Calculated properties

The etch step (*O)3SiF + CF4(g) → (*O)2SiF2 + *OCF3 (CF4 breaking the Si-O back bond) on amorphous SiO<sub>2</sub> with a surface OH density of 4.1 nm⁻² (Si center, neighbors before reaction F (1.56 Å), O (1.61 Å), O (1.62 Å) and O (1.63 Å), scission of the 1.63 Å bond, 1.45 nm² cell) was studied in r2SCAN+rVV10 (remark: one patch of a glass that a learned potential made; one site of one small amorphous model; the surface is metastable, as it has a lower form; charges from the smooth valence density), where its net Bader charge on the O atom involved in the reaction at the transition state equals -1.60 e, its net Bader charge on the Si atom involved in the reaction at the transition state equals 3.27 e, its net Bader charge on the C atom involved in the reaction at the transition state equals 2.67 e and its net Bader charge on the F atom involved in the reaction at the transition state equals -0.84 e.